Computed values

PBEsol+D3 run on Na2HgSnSe4 (I-4), Ag substituting for Hg, 1 in 4 (remark: doubtful: it includes the strain energy of another functional's geometry) finished: substitution energy = 0.63 eV
WC run on ordered Sn0.2Ge0.4Si0.4 (No. 2), tin-site lead (PbSn), 1 out of 6 (remark: doubtful: it includes the strain energy of another functional's geometry) finished: substitution energy = 0.69 eV
r2SCAN run on Ca5 Cd1 Cu2 (No. 69), cadmium-site lithium (LiCd), 1 out of 4 finished: substitution energy = 0.96 eV
HSE06 run on Ba1 Li1 Sb1 (No. 194), lithium-site sodium (NaLi), 1 out of 8 (remark: doubtful: it includes the strain energy of another functional's geometry) finished: substitution energy = 0.55 eV
mBEEF run on germanium disulphide (GeS2) (No. 137), germanium-site magnesium (MgGe), 1 out of 8 (remark: doubtful: it includes the strain energy of another functional's geometry) finished: substitution energy = 0.24 eV
r²SCAN+SOC run on Sr7Ag3 (P63mc), Au substituting for Ag, 1 in 12 (remark: doubtful: it includes the strain energy of another functional's geometry) finished: substitution energy = -1.21 eV
N12 run on Ge1 Pt2 (No. 157), germanium-site beryllium (BeGe) (site 1 of 2), 1 out of 9 (remark: doubtful: it includes the strain energy of another functional's geometry) finished: substitution energy = 0.11 eV
r2SCAN run on BaCu2Al3 (P6/mmm), Pd substituting for Cu, 1 in 12 finished: substitution energy = -1.18 eV